Calculated properties

compound & symmetry & case & theory & defect formation energy [eV] \\
\hline
AgInGeSe$_4$ & I$\bar{4}$ & V$_{Se}^{×}$, selenium-rich environment & DFT-HSE06 & 1.90 \\
Sc3InS6 & I41/amd & neutral S vacancy, S-rich & DFT-r2SCAN & 2.58 \\
Mg$_2$Ge$_3$O$_8$ & P4$_3$32 & V$_{Ge}^{×}$, germanium-rich environment & DFT-r2SCAN & 9.69 \\
Ti3VC4 & R-3m & neutral C vacancy, C-rich & DFT-r2SCAN & -0.03 \\